Computed values

crystal, symmetry, functional, remark, formation energy referenced to the Amm2 phases of Mo3Rh5 and W3Rh5 [meV/atom]
Mo2WRh5, Amm2, LDA, doubtful: it includes the strain energy of another functional's geometry, -5.897